Computed values

## MnP-type nickel monosilicide (012) (Pnma, No. 62), spin-unpolarized
r2SCAN results
work function: 4.7 eV
measured: NiSi (Pnma): work function = 4.82 eV

## Ge3MoZr4 (112) (I4/mcm, No. 140)
LDA results
work function: 4.1 eV

## N2RuZn (102) (I-42d, No. 122)
r2SCAN results
work function: 5.0 eV

## Ru2TaZr (331) (Fm-3m, No. 225)
r2SCAN results
work function: 3.7 eV

## GeRhTm (301) (Pnma, No. 62)
r2SCAN results
work function: 4.0 eV

## Au2NbRh2Ti2 (001) (I4/mmm, No. 139)
r2SCAN results
work function: 4.3 eV

## NaSc2SnO2 (P-3m1), (0001) surface
r2SCAN results
work function: 3.2 eV

## C2HfTa (001) (I41/amd, No. 141)
r2SCAN results
work function: 3.4 eV

## Ac3Ge13Os4 (116) (I-4m2, No. 119)
r2SCAN results
work function: 4.0 eV

## AlIr2Mg (102) (P4/mmm, No. 123)
r2SCAN results
work function: 4.7 eV

## MgAuAl (F-43m), (110) surface
r2SCAN results
work function: 4.0 eV

## B2Ta3 (301) (P4/mbm, No. 127)
r2SCAN results
work function: 4.2 eV

## corundum-type dititanium trioxide (11-23) (R-3c, No. 167)
r2SCAN results
work function: 2.9 eV
measured: Ti2O3 (R-3c): work function = 3.9 eV (single crystal, (10-12) face, UHV cleaved)

## Ga2TiZn (210) (Pmma, No. 51)
r2SCAN results
work function: 4.5 eV

## Heusler Pd2ScSn (331)
r2SCAN results
work function: 4.3 eV

## Al2InZr (111) (P4/mmm, No. 123)
r2SCAN results
work function: 4.3 eV